Simulation summary

Crystal & Symmetry & System & Method & Shortest H-C interatomic distance [Å] & off-centre distance of hydrogen from the closest ideal carbon site (vacated) [Å] & Jump length λ of the hydrogen atom [Å] \\
\hline
hexagonal tungsten carbide (WC) & P-6m2, No. 187 & interstitial H diffusion, highest saddle point for 3D diffusion, H coordinated by 1 C, host C displaced from lattice sites & r²SCAN & 1.12 & 0.88 & 2.92 \\